Task: estimate the r2SCAN result for the 11 O atoms (those within 4 Å of the defect) at interstitial H (charge -1; as H on metal; nearest metals Zn at 1.8 Å, In at 1.8 Å, In at 2.6 Å, In at 3.2 Å and Ga at 3.3 Å) in InGaZnO$_{4}$ (amorphous) (remark: not checked against measurements; a learned potential made the glass; usually not the lowest form at this charge; includes a lasting rearrangement of the glass; without the cell's charged background, about 0.2 eV higher per unit of positive charge).
Answer: mean initial-state O 1s binding-energy shift (relative to the same atoms without the defect) -0.10 eV

Q: What does transition-state theory on ωB97M-V//r2SCAN+rVV10 give for the reaction [C4H7O2]* + Ru(EtCp)2 → EtCp* + [C4H7O2]Ru(EtCp) (Ru(EtCp)2 = bis(ethylcyclopentadienyl)ruthenium) at a full inhibitor layer of butanoic acid (bound by nPrCOOH + OH* → C4H7O2* + H2O; 3.4 per nm²) on amorphous SiO$_{2}$ with 4.1 OH/nm² (1.45 nm² cell, gas at 10 Pa) (remark: not checked against measurements; a higher saddle may lie on the way; from a constrained structure, not a true saddle; one patch of a glass that a learned potential made; the by-product is still bonded; the separated products may be too high; the slab has a lower form; with estimated vibrations)?
A: The log10 of the net rate per site in s⁻¹, ignoring competing reactions (150 °C) is -43.4, the log10 of the net rate per site in s⁻¹, ignoring competing reactions (250 °C) is -35.7 and the log10 of the net rate per site in s⁻¹, ignoring competing reactions (350 °C) is -30.5.